According to DFT-r2SCAN, AgFeLa2C in P4/mmm has a free-carrier plasma frequency of 2.28 eV, a root-mean-square Fermi velocity of 2.77 ×10⁵ m/s, a product of electrical resistivity ρ and carrier mean free path λ of 29.7 ×10⁻¹⁶ Ω m², a minimum plasma frequency of 2.26 eV, a plasma frequency along the direction where it is highest of 2.31 eV and a best-axis ρλ of 28.1 ×10⁻¹⁶ Ω m².

According to DFT-r2SCAN, In7MgBa2 in P-4m2 has a width of the photon-energy range with hyperbolic dispersion of 0.00 eV and an average interband dielectric loss factor ε″ over the 800–2500 nm band of 28.

According to r2SCAN+rVV10, RhTa2Te6 in C2/m has a reflectance trough wavelength of 500 nm and a reflectivity at the dip wavelength of 36 %.

At the r2SCAN+rVV10 level, V2PtS6 in C2/m shows a resistivity × MFP, worst axis of 492 ×10⁻¹⁶ Ω m².